Ir3Pd (Pm-3m) was studied in PBEsol, where its energy of mixing from Pd and Ir in the Fm-3m structure equals 174.2 meV/atom, its Poisson's ratio (Hill average) equals 0.297, its longitudinal speed of sound in a polycrystal equals 5.248 km/s, its transverse speed of sound in a polycrystal equals 2.819 km/s and its elastic Debye temperature equals 387.2 K.